- perovskite KMgF3 (Pm-3m), +1.12% shear strain between [001] and [110]: DFT-r2SCAN mean distance to the nearest neighbour 2.148 Å, shortest distance from Mg to its first shell of neighbours 1.985 Å, longest distance from Mg to its first shell of neighbours 1.985 Å
- CsKSe (P4_2/mmc), at the lattice parameters of CsRbSe: DFT-PBEsol mean distance to the nearest neighbour 3.529 Å, mean distance from the K site to its 4 nearest neighbours 3.529 Å